crystal, symmetry, case, method, remark, result
half-Heusler LuNiSb, F-43m, "neutral Sb-on-Ni antisite, 24-atom cell", DFT (PBEsol), -, calculated E_gap (HOMO-LUMO) 0.000 eV
TiWAs2, Imm2, "neutral W vacancy, under +1% of biaxial strain in the (010) plane ({100} on the underlying tetragonal axes), 36-atom cell", DFT (PBEsol), -, calculated E_gap (HOMO-LUMO) 0.000 eV
Ge3Si, "P-1, no. 2", "manganese atom occupying a silicon lattice site (Mn_Si), site fraction 1/8", HSE06 hybrid DFT, -, calculated E_gap (HOMO-LUMO) 0.000 eV; total magnetic moment per cell 3 μ_B; largest on-site spin moment 3.954 μ_B
Hf3S5Se, P3m1, "Cl substituting for S (site 1 of 5), 1 in 20", PBE+D3(BJ), -, calculated E_gap (HOMO-LUMO) 0.000 eV
GST-124, "R3m, no. 160", "neutral tellurium interstitial (Te_i), 28-site supercell", HSEsol, -, calculated E_gap (HOMO-LUMO) 0.000 eV
In4GaP3As2, "Cm, no. 8", "neutral indium monovacancy (V_In) (next to 3 As and 1 P), 30-site supercell", PBE+D4, -, calculated E_gap (HOMO-LUMO) 0.000 eV
W4Se7Te, P3m1, "neutral W vacancy (site 3 of 4), 36-atom cell", PBE+D3(BJ), -, calculated E_gap (HOMO-LUMO) 0.000 eV
laitakarite (Bi4Se3), -, "neutral selenium monovacancy (V_Se) (3-fold site), 28-site supercell", DFT-LDA, -, calculated E_gap (HOMO-LUMO) 0.125 eV
In2AlAs2Sb, "P3m1, no. 156", "cadmium atom occupying an indium lattice site (Cd_In) (next to 3 As and 1 Sb), 25% Cd doping", MS2, -, calculated E_gap (HOMO-LUMO) 0.000 eV
MgCd2Zn3O6, "P3m1, no. 156", -, DFT (PBEsol), -, calculated E_gap (HOMO-LUMO) 0.187 eV
Ga5AlN3P3, "P3m1, no. 156", "neutral gallium monovacancy (V_Ga) (site 5 of 5), 48-site supercell", r²SCAN+D3(BJ), "doubtful: the moment doesn't fit the electron count, so bands are partly filled on this k-mesh", calculated E_gap (HOMO-LUMO) 0.000 eV
Zr3Si3N8, R3, "C substituting for N (next to 3 Si), 1 in 16", PBE0@PBE, -, calculated E_gap (HOMO-LUMO) 2.709 eV; total magnetic moment per cell 1 μ_B; largest on-site spin moment 0.221 μ_B
MoSTe, "P6_3mc, no. 186", "nitrogen atom occupying a sulfur lattice site (N_S), 25% N doping", PBE+D3(BJ), -, calculated E_gap (HOMO-LUMO) 0.000 eV
InGa3Se3S, P3m1, "Cl substituting for Se (site 3 of 3), 16.7% Cl", DFT-LDA, -, calculated E_gap (HOMO-LUMO) 0.000 eV
YSc4N5, "Immm, no. 71", -, optB88-vdW, -, calculated E_gap (HOMO-LUMO) 0.046 eV
TiGeC2, "P6_3mc, no. 186", "gallium atom occupying a germanium lattice site (Ga_Ge), site fraction 1/8", PBE+rVV10L, -, calculated E_gap (HOMO-LUMO) 0.000 eV
Cd5SSe2Te2, "R3m, no. 160", "indium atom occupying a cadmium lattice site (In_Cd) (next to 1 Se and 3 Te), 20% In doping", rSCAN, -, calculated E_gap (HOMO-LUMO) 0.000 eV
Li7VAs4, C2/c, "Te substituting for As (site 2 of 2), 1 in 8", MS2, -, calculated E_gap (HOMO-LUMO) 0.447 eV
GeSi2, "Pm, no. 6", "neutral germanium monovacancy (V_Ge) (site 2 of 4), 24-site supercell", DFT-LDA, -, calculated E_gap (HOMO-LUMO) 0.000 eV
Ba2SnTiO6, "Amm2, no. 38", "neutral titanium interstitial (Ti_i), 30-site supercell", r²SCAN0, -, calculated E_gap (HOMO-LUMO) 2.148 eV
wolframite-type MnMoO4, P2/c, "V substituting for Mo, 1 in 4", RPBE+U, -, calculated E_gap (HOMO-LUMO) 0.000 eV
Si8C5Ge3, P-4, "neutral Si vacancy (4-fold site), 32-atom cell", RPBE, -, calculated E_gap (HOMO-LUMO) 0.000 eV
TiSn2Se6, P-3m1, "Ga substituting for Sn, 1 in 8", DFT-LDA, -, calculated E_gap (HOMO-LUMO) 0.000 eV
CuAgGa2Se4, I-4, "Pb substituting for Cu, 1 in 4", optB86b-vdW, -, calculated E_gap (HOMO-LUMO) 0.000 eV